With r²SCAN, we obtain for O diffusion along the (11-22)[1-100] symmetric tilt grain boundary in hcp Ru (remark: this method missed its lab check) an activation energy Q for diffusion parallel to [1-100], incl. any defect formation of 1.15 eV, an activation energy Q for diffusion parallel to [11-2-3], incl. any defect formation of 0.82 eV, an activation energy in the easiest direction minus the bulk value of -0.31 eV and a minimum Q_gb plus segregation energy, relative to lattice diffusion of -0.98 eV.
With r2SCAN+rVV10, we obtain for SiMe3(NHSiMe3) adsorbed on bare Ge(100), with buckled dimers (p(2×2)) (coverage 0.78 per nm², intact) a total Bader charge summed over the adsorbate atoms, net of nuclear charge of 0.07 e and a vacuum-level change caused by the adsorbate of -1.11 eV.